{"formula": "amorphous Al₂O₃ with 7.2 OH/nm²", "case": "reaction O-H* + MoF6 → O-MoF5* + HF at a full inhibitor layer of bis(dimethylamino)dimethylsilane (bound by SiMe2(NMe2)2 + H* → SiC4H12N* + C2H7N; 1.8 per nm²), lateral cell area 1.11 nm², under 10 Pa of gas", "xc": "transition-state theory on r2SCAN+rVV10", "remark": "not checked against measurements; from a constrained structure, not a true saddle; one patch of a glass that a learned potential made; the slab has a lower form; the top may be a constrained point on the way into the layer; with estimated vibrations", "log10 of the site-normalised net rate (s⁻¹) at 250 °C, parallel reactions not considered": 0.4, "log10 of the site-normalised net rate (s⁻¹) at 400 °C, parallel reactions not considered": 0.2, "log10 of the site-normalised net rate (s⁻¹) at 550 °C, parallel reactions not considered": 0.1}
{"formula": "bare molybdenum(110)", "case": "reaction MoO2Cl2 → MoO2Cl* + Cl* at a full inhibitor layer of benzaldehyde (bound by benzaldehyde → C7H5O* + ½ H2; 2.0 per nm²), less one molecule per cell,, lateral cell area 1.54 nm², under 10 Pa of gas", "xc": "transition-state theory on r2SCAN+rVV10", "remark": "not checked against measurements; an upper limit; with estimated vibrations", "log10 of the site-normalised net rate (s⁻¹) at 250 °C, parallel reactions not considered": 4.2, "log10 of the site-normalised net rate (s⁻¹) at 400 °C, parallel reactions not considered": 4.2, "log10 of the site-normalised net rate (s⁻¹) at 550 °C, parallel reactions not considered": 4.1}
{"formula": "TiN (100), bare", "case": "reaction APTES → C9H22NO3Si* + H* (by C-H scission, with the H going to the surface's N; APTES = (3-aminopropyl)triethoxysilane), lateral cell area 1.16 nm², under 10 Pa of gas", "xc": "transition-state theory on rev-vdW-DF2//r2SCAN+rVV10", "remark": "this method missed its lab check on sticking probabilities; crowded by its periodic images; the product can fall back, so it assumes a further step that takes 1 s; with estimated vibrations", "log10 of the site-normalised net rate (s⁻¹) at 150 °C, parallel reactions not considered": -9.2, "log10 of the site-normalised net rate (s⁻¹) at 250 °C, parallel reactions not considered": -7.0, "log10 of the site-normalised net rate (s⁻¹) at 350 °C, parallel reactions not considered": -5.5, "log10 of the site-normalised net rate (s⁻¹) at 450 °C, parallel reactions not considered": -5.9}
{"formula": "amorphous SiO2 with 4.1 OH per nm², carrying the product of O-H* + MoCl5 → O-MoCl4* + HCl", "case": "reaction MoCl4* + H2 → MoHCl3* + HCl, 1.45 nm² cell, gas at 10 Pa", "xc": "transition-state theory on optB88-vdW//r2SCAN+rVV10", "remark": "not checked against measurements; from a constrained structure, not a true saddle; one patch of a glass that a learned potential made; the precursor's own reaction is doubtful; the slab has a lower form; with estimated vibrations", "log10 of the site-normalised net rate (s⁻¹) at 150 °C, parallel reactions not considered": -8.5, "log10 of the site-normalised net rate (s⁻¹) at 250 °C, parallel reactions not considered": -6.0, "log10 of the site-normalised net rate (s⁻¹) at 350 °C, parallel reactions not considered": -4.3, "log10 of the site-normalised net rate (s⁻¹) at 450 °C, parallel reactions not considered": -3.1}
{"formula": "bare copper(111)", "case": "reaction RuO4 → RuO3* + O*, lateral cell area 0.88 nm², under 10 Pa of gas", "xc": "transition-state theory on rev-vdW-DF2//r2SCAN+rVV10", "remark": "this method missed its lab check on sticking probabilities; a higher saddle may lie on the way; the product can fall back, so it assumes a further step that takes 1 s", "log10 of the site-normalised net rate (s⁻¹) at 150 °C, parallel reactions not considered": -3.9, "log10 of the site-normalised net rate (s⁻¹) at 250 °C, parallel reactions not considered": -3.1, "log10 of the site-normalised net rate (s⁻¹) at 350 °C, parallel reactions not considered": -2.5, "log10 of the site-normalised net rate (s⁻¹) at 450 °C, parallel reactions not considered": -2.1}
{"formula": "bare ruthenium(0001)", "case": "reaction [C2H5S]* + HfCl4 → Cl* + [C2H5S]HfCl3 at a full inhibitor layer of ethanethiol (bound by EtSH → C2H5S* + ½ H2; 6.3 per nm²), lateral cell area 1.57 nm², under 10 Pa of gas", "xc": "transition-state theory on optB88-vdW//r2SCAN+rVV10", "remark": "not checked against measurements; from a constrained structure, not a true saddle; with estimated vibrations", "log10 of the site-normalised net rate (s⁻¹) at 150 °C, parallel reactions not considered": -16.6, "log10 of the site-normalised net rate (s⁻¹) at 250 °C, parallel reactions not considered": -13.6, "log10 of the site-normalised net rate (s⁻¹) at 350 °C, parallel reactions not considered": -11.5}
{"formula": "bare tungsten(110)", "case": "reaction [C5H7O2]* + Mo(NtBu)2(NMe2)2 → NMe2* + [C5H7O2]Mo(NtBu)2(NMe2)* (Mo(NtBu)2(NMe2)2 = bis(tert-butylimido)bis(dimethylamido)molybdenum) at a full inhibitor layer of acetylacetone (enol) (bound by Hacac → C5H7O2* + ½ H2; 2.7 per nm²), lateral cell area 1.48 nm², under 10 Pa of gas", "xc": "transition-state theory on optB88-vdW//r2SCAN+rVV10", "remark": "not checked against measurements; a higher saddle may lie on the way; the product can fall back, so it assumes a further step that takes 1 s; with estimated vibrations", "log10 of the site-normalised net rate (s⁻¹) at 150 °C, parallel reactions not considered": -39.9, "log10 of the site-normalised net rate (s⁻¹) at 250 °C, parallel reactions not considered": -35.4, "log10 of the site-normalised net rate (s⁻¹) at 350 °C, parallel reactions not considered": -32.9}
{"formula": "native oxide of tungsten, modeled as amorphous WO₃ with 4.1 OH per nm²", "case": "reaction C3H9Si* + H2 → C3H10Si + H* at a full inhibitor layer of (dimethylamino)trimethylsilane (bound by SiMe3(NMe2) + H* → SiC3H9* + C2H7N; 2.7 per nm²), lateral cell area 1.46 nm², under 10 Pa of gas", "xc": "transition-state theory on HSE06-D3(BJ)//r2SCAN+rVV10", "remark": "r2SCAN+rVV10 missed its lab check on layers' densities and losses; a higher saddle may lie on the way; one patch of a glass that a learned potential made; the loss may only thin the layer", "log10 of the site-normalised net rate (s⁻¹) at 150 °C, parallel reactions not considered": -24.2, "log10 of the site-normalised net rate (s⁻¹) at 250 °C, parallel reactions not considered": -18.9, "log10 of the site-normalised net rate (s⁻¹) at 350 °C, parallel reactions not considered": -15.4, "log10 of the site-normalised net rate (s⁻¹) at 450 °C, parallel reactions not considered": -12.8}
{"formula": "amorphous HfO₂ with 6.7 OH/nm²", "case": "reaction [C5H7O2]* + HfCp2Cl2 → Cl* + [C5H7O2]Hf(C5H5)2Cl* (HfCp2Cl2 = dichlorobis(cyclopentadienyl)hafnium) at a full inhibitor layer of acetylacetone (enol) (bound by Hacac + OH* → C5H7O2* + H2O; 3.3 per nm²), lateral cell area 1.19 nm², under 10 Pa of gas", "xc": "transition-state theory on r2SCAN+rVV10", "remark": "not checked against measurements; from a constrained structure, not a true saddle; one patch of a glass that a learned potential made; the product can fall back, so it assumes a further step that takes 1 s; with estimated vibrations", "log10 of the site-normalised net rate (s⁻¹) at 150 °C, parallel reactions not considered": -18.7, "log10 of the site-normalised net rate (s⁻¹) at 250 °C, parallel reactions not considered": -15.3, "log10 of the site-normalised net rate (s⁻¹) at 350 °C, parallel reactions not considered": -13.9}
{"formula": "Si(100)-2×1:H, with a single H on every dimer atom", "case": "reaction Si-H* + Ru(dmpd)2 → Si-Ru(dmpd)* + Hdmpd (with further changes of bonds; Ru(dmpd)2 = bis(2,4-dimethylpentadienyl)ruthenium), lateral cell area 1.18 nm², under 10 Pa of gas", "xc": "transition-state theory on r2SCAN+rVV10", "remark": "this method missed its lab check on sticking probabilities; a lower path may exist; crowded by its periodic images; other bonds change too; the saddle may be that of another motion; with estimated vibrations", "log10 of the site-normalised net rate (s⁻¹) at 150 °C, parallel reactions not considered": -14.0, "log10 of the site-normalised net rate (s⁻¹) at 250 °C, parallel reactions not considered": -12.1, "log10 of the site-normalised net rate (s⁻¹) at 350 °C, parallel reactions not considered": -10.7, "log10 of the site-normalised net rate (s⁻¹) at 450 °C, parallel reactions not considered": -9.7}
{"formula": "bare platinum(111)", "case": "reaction Ru(tmm)(CO)3 → C7H5O3Ru* + H* (by C-H scission; Ru(tmm)(CO)3 = tricarbonyl(trimethylenemethane)ruthenium), lateral cell area 1.07 nm², under 10 Pa of gas", "xc": "transition-state theory on optB88-vdW//r2SCAN+rVV10", "remark": "r2SCAN+rVV10 missed its lab check on sticking probabilities; assumes that the H is carried off; its electronic state is in doubt; the adsorbed molecule has a nearly broken bond; with estimated vibrations", "log10 of the site-normalised net rate (s⁻¹) at 150 °C, parallel reactions not considered": 0.6, "log10 of the site-normalised net rate (s⁻¹) at 250 °C, parallel reactions not considered": 3.1, "log10 of the site-normalised net rate (s⁻¹) at 350 °C, parallel reactions not considered": 4.0, "log10 of the site-normalised net rate (s⁻¹) at 450 °C, parallel reactions not considered": 4.1}
{"formula": "a-Si₃N₄ with an areal density of 4.3 per nm² for NH₂ and 4.3 per nm² for NH", "case": "reaction N-H* + Hf(MeCp)2Me(OMe) → N-Hf(MeCp)2(OMe)* + CH4 (Hf(MeCp)2Me(OMe) = methoxo(methyl)bis(methylcyclopentadienyl)hafnium) at a full inhibitor layer of butanal (bound by butanal → C4H8O*; 0.9 per nm²), lateral cell area 1.16 nm², under 10 Pa of gas", "xc": "transition-state theory on ωB97M-V//r2SCAN+rVV10", "remark": "not checked against measurements; its edge-sharing tetrahedra may be unusually reactive; one patch of a glass that a learned potential made; the slab has a lower form; with estimated vibrations", "log10 of the site-normalised net rate (s⁻¹) at 150 °C, parallel reactions not considered": -3.1, "log10 of the site-normalised net rate (s⁻¹) at 250 °C, parallel reactions not considered": -3.3, "log10 of the site-normalised net rate (s⁻¹) at 350 °C, parallel reactions not considered": -3.4}
{"formula": "NH₂/OH/NH-terminated amorphous Si₂N₂O (1.7, 3.4 and 3.4 groups/nm², respectively)", "case": "reaction O-H* + SiHCl3 → O-SiHCl2* + HCl, lateral cell area 1.18 nm², under 10 Pa of gas", "xc": "transition-state theory on rev-vdW-DF2//r2SCAN+rVV10", "remark": "this method missed its lab check on sticking probabilities; includes a surface proton's move; its edge-sharing tetrahedra may be unusually reactive; one patch of a glass that a learned potential made; the adsorbed by-product has given its proton to another atom; the slab has a lower form", "log10 of the site-normalised net rate (s⁻¹) at 150 °C, parallel reactions not considered": 0.6, "log10 of the site-normalised net rate (s⁻¹) at 250 °C, parallel reactions not considered": 0.1, "log10 of the site-normalised net rate (s⁻¹) at 350 °C, parallel reactions not considered": -0.1, "log10 of the site-normalised net rate (s⁻¹) at 450 °C, parallel reactions not considered": -0.3}
{"formula": "native oxide of Co metal (wurtzite CoO(0001) model, 5.7 bridging OH groups per nm²)", "case": "reaction O-H* + Ru(tmm)(CO)3 → O-Ru(CO)3(tmm·H)* (Ru(tmm)(CO)3 = tricarbonyl(trimethylenemethane)ruthenium) at a full inhibitor layer of acetylacetone (enol) (bound by Hacac + OH* → C5H7O2* + H2O; 2.8 per nm²), lateral cell area 1.40 nm², under 10 Pa of gas", "xc": "transition-state theory on HSE06-D3(BJ)//r2SCAN+rVV10", "remark": "not checked against measurements; from a constrained structure, not a true saddle; other bonds change too; with estimated vibrations", "log10 of the site-normalised net rate (s⁻¹) at 150 °C, parallel reactions not considered": -24.9, "log10 of the site-normalised net rate (s⁻¹) at 250 °C, parallel reactions not considered": -20.3, "log10 of the site-normalised net rate (s⁻¹) at 350 °C, parallel reactions not considered": -17.1}
{"formula": "amorphous MoO3 with 4.1 OH per nm² (a model of molybdenum's native oxide)", "case": "reaction AcOH → OAc* + H* (by O-H scission; AcOH = acetic acid), 1.46 nm² cell, gas at 10 Pa", "xc": "transition-state theory on HSE06-D3(BJ)//r2SCAN+rVV10", "remark": "r2SCAN+rVV10 missed its lab check on sticking probabilities; a lower path may exist; one patch of a glass that a learned potential made; the product can fall back, so it assumes a further step that takes 1 s; with estimated vibrations", "log10 of the site-normalised net rate (s⁻¹) at 150 °C, parallel reactions not considered": -9.4, "log10 of the site-normalised net rate (s⁻¹) at 250 °C, parallel reactions not considered": -10.4, "log10 of the site-normalised net rate (s⁻¹) at 350 °C, parallel reactions not considered": -11.0, "log10 of the site-normalised net rate (s⁻¹) at 450 °C, parallel reactions not considered": -11.4}
{"formula": "hydroxylated monoclinic ZrO2(-111), with 4.5 bridging OH per nm²", "case": "reaction [C2H3O2]* + Ru(tmm)(CO)3 → [C2H3O2]Ru(tmm)(CO)2* + CO (Ru(tmm)(CO)3 = tricarbonyl(trimethylenemethane)ruthenium) at a full inhibitor layer of acetic acid (bound by AcOH + OH* → C2H3O2* + H2O; 4.5 per nm²), less one molecule per cell,, 1.33 nm² cell, gas at 10 Pa", "xc": "transition-state theory on r2SCAN+rVV10", "remark": "not checked against measurements; an unconfirmed saddle; with estimated vibrations", "log10 of the site-normalised net rate (s⁻¹) at 150 °C, parallel reactions not considered": -14.4, "log10 of the site-normalised net rate (s⁻¹) at 250 °C, parallel reactions not considered": -11.7, "log10 of the site-normalised net rate (s⁻¹) at 350 °C, parallel reactions not considered": -9.9}